Calculations on a substrate-free Hf0.5Zr0.5O2 film 6 cation layers thick, cut parallel to the (101) plane of the tetragonal P42/nmc crystal (indexed on a 3.6 × 3.6 × 5.2 Å cell, Hf and Zr in alternate planes, bare, doped with 1 Y for Hf and 1 interstitial H per 45 Å² cell, dopants in the second cation layer) with one-shot HSE06 on r2SCAN+rVV10 orbitals and geometries (remark: the same calculation in r2SCAN+rVV10 missed its lab check; the doped film is only metastable; the doped film is only metastable with the dopants in the middle) yield an Y segregation energy relative to the slab centre (negative if favourable) of -0.635 eV per Y.